## GaAs (F4̄3m), anti-phase boundary on the (112) plane, rigidly shifted along the boundary plane from the ideal structure, averaged over two inequivalent boundaries
r2SCAN results
remark: not checked against measurements; the two boundaries charge each other, so it depends on their spacing
planar fault energy: 692 mJ/m²

## BN (F4̄3m), anti-phase boundary on the (110) plane, laterally shifted from the ideal geometry, under 2% biaxial tension in the fault plane
r2SCAN results
remark: not checked against measurements
planar fault energy: 5814 mJ/m²

## InSb (F4̄3m), coherent (111) twin boundary, rotation-type twin, compressed by 3% perpendicular to the fault plane, constant-stress enthalpy including the work term
HSE06 on r²SCAN geometries results
remark: not checked against measurements
planar fault energy: 19.5 mJ/m²

## InP (P6₃mc), I1 stacking fault on (0001)
HSE06 on r²SCAN geometries results
remark: not checked against measurements
planar fault energy: -9.7 mJ/m²

## ZnO (P6₃mc), I2 stacking fault on (0001), electron concentration 2×10²⁰ cm⁻³
r2SCAN results
remark: not checked against measurements
planar fault energy: 65.8 mJ/m²

## Ti (P63/mmc), I1 stacking fault on (0001), under 3% tensile strain along the plane's normal, counting the work against that constant stress
r2SCAN results
remark: not checked against measurements
planar fault energy: 158 mJ/m²

## Au (Fm3̄m), intrinsic-type stacking fault on the (111) plane
PBEsol on r²SCAN geometries results
planar fault energy: 32.4 mJ/m²

## Hf (P6₃/mmc), I2 stacking fault on (0001), ε∥ = +2% (biaxial, in-plane, tension positive)
PBEsol on r²SCAN geometries results
remark: not checked against measurements
planar fault energy: 346 mJ/m²

## Ir₃Ta (Pm3̄m), (111) SISF, displacement vector 1/3[1̄1̄2]
LDA on r²SCAN geometries results
remark: the same calculation in r2SCAN missed its lab check
planar fault energy: -4.9 mJ/m²

## MoSi₂ (I4/mmm), stacking fault with (110) as the fault plane, displacement vector 1/4[11̄1], under 2% biaxial tension in the fault plane
LDA on r²SCAN geometries results
remark: the same calculation in r2SCAN missed its lab check
planar fault energy: 186 mJ/m²

## SiC (P6₃mc), (6,2) 2SSF on (0001), 4H crystal, layers counted towards the silicon face in Zhdanov notation, mobile electrons at 10×10²⁰ e⁻/cm³
LDA on r²SCAN geometries results
remark: not checked against measurements
planar fault energy: -177 mJ/m²

## AlSb (F4̄3m), anti-phase boundary on the (110) plane, free-hole density of 2×10²⁰ /cm³
PBEsol on r²SCAN geometries results
remark: not checked against measurements
planar fault energy: 374 mJ/m²

## CdSe (P6₃mc), extrinsic (extra-plane) stacking fault on (0001)
LDA on r²SCAN geometries results
remark: not checked against measurements
planar fault energy: -9.2 mJ/m²

## ZnS (F4̄3m), anti-phase boundary on the (110) plane, after in-plane rigid-body translation from the ideal structure, hole concentration 2×10²⁰ cm⁻³
LDA on r²SCAN geometries results
remark: not checked against measurements
planar fault energy: 2304 mJ/m²

## BAs (F4̄3m), intrinsic-type stacking fault on the (111) plane, ε∥ = +2% (biaxial, in-plane, tension positive)
PBEsol on r²SCAN geometries results
remark: not checked against measurements
planar fault energy: 73.7 mJ/m²

## GaN (P6₃mc), I2 stacking fault on (0001), ε∥ = +2% (biaxial, in-plane, tension positive)
PBEsol on r²SCAN geometries results
remark: not checked against measurements
planar fault energy: 51.5 mJ/m²

## Ag (Fm-3m), intrinsic stacking fault on (111), under 2% tensile biaxial strain in the plane
PBEsol on r²SCAN geometries results
remark: not checked against measurements
planar fault energy: 32.2 mJ/m²

## Ta (Im-3m), coherent twin boundary on (112), after sliding sideways from the ideal structure
LDA on r²SCAN geometries results
remark: not checked against measurements
planar fault energy: 280 mJ/m²

## CdTe (F-43m), coherent twin boundary on (111), a rotation twin, under 2% tensile biaxial strain in the plane
r2SCAN results
remark: not checked against measurements
planar fault energy: 5.7 mJ/m²

## Cu₃Pd (Pm3̄m), (111) SISF, displacement vector 1/3[1̄1̄2]
LDA on r²SCAN geometries results
remark: the same calculation in r2SCAN missed its lab check
planar fault energy: -24.0 mJ/m²

## Al3Sc (Pm-3m), superlattice intrinsic stacking fault on (111), with a shift of 1/3[-1-12], under 2% tensile biaxial strain in the plane
r2SCAN results
remark: this method missed its lab check
planar fault energy: 141 mJ/m²

## CoAl (Pm3̄m), anti-phase boundary on the (110) plane, displacement vector 1/2[11̄1], after lateral displacement from the ideal structure
PBEsol on r²SCAN geometries results
remark: the same calculation in r2SCAN missed its lab check
planar fault energy: 1076 mJ/m²

## CdS (P6₃mc), four-layer cubic inclusion on (0001), both interfaces combined
HSE06 on r²SCAN geometries results
remark: not checked against measurements
planar fault energy: 24.0 mJ/m²

## BeSe (F4̄3m), (111) nanotwin three interplanar spacings thick, both interfaces combined
LDA on r²SCAN geometries results
remark: not checked against measurements
planar fault energy: 22.5 mJ/m²

## ZnTe (F4̄3m), intrinsic-type stacking fault on the (111) plane
r2SCAN results
planar fault energy: 22.8 mJ/m²
unrelaxed fault energy: 23.5 mJ/m²

## I2 stacking fault on (0001) in a random wurtzite Ga0.833Sc0.167N alloy, before any segregation
PBEsol on r²SCAN geometries results
remark: the same calculation in r2SCAN missed its lab check
areal fault energy: 128 mJ/m²

## GaSb (F-43m), coherent twin boundary on (111), a rotation twin, with 2×10²⁰ free electrons per cm³
HSE06 on r²SCAN geometries results
remark: not checked against measurements; the cell has little or no gap
planar fault energy: 21.5 mJ/m²

## AlAs (F-43m), antiphase boundary on (110), after sliding sideways from the ideal structure
LDA on r²SCAN geometries results
remark: not checked against measurements
planar fault energy: 886 mJ/m²

## RuTi (Pm3̄m), anti-phase boundary on the (112) plane, displacement vector 1/2[111̄]
LDA on r²SCAN geometries results
remark: the same calculation in r2SCAN missed its lab check
planar fault energy: 1393 mJ/m²

## intrinsic stacking fault on the (111) plane of an fcc Ag₀.₈₃₃Zn₀.₁₆₇ random solid solution, before any segregation
PBEsol on r²SCAN geometries results
remark: the same calculation in r2SCAN missed its lab check
areal fault energy: 2.4 mJ/m²

## intrinsic stacking fault on the (111) plane of an fcc Cu₀.₉₁₇Al₀.₀₈₃ random solid solution, before any segregation
RPBE on r²SCAN geometries results
remark: the same calculation in r2SCAN missed its lab check
areal fault energy: 6.1 mJ/m²

## the intrinsic stacking fault on (111) in a random fcc Ag0.833Al0.167 alloy, without segregation
r2SCAN results
remark: this method missed its lab check
areal fault energy: 3.2 mJ/m²